First-principles data

formula; symmetry; functional; highest mode slope [cm-1/GPa]; highest mode Gruneisen parameter; least Gruneisen parameter of modes from 50 cm-1; bulk modulus [GPa]
Ba₂Cu₅F₁₄; C2/c, monoclinic; DFT (r2SCAN); 8.4; 0.92; 0.28; 60
perovskite InCrO₃; -; r²SCAN+U; 4.0; 1.22; -0.6; 210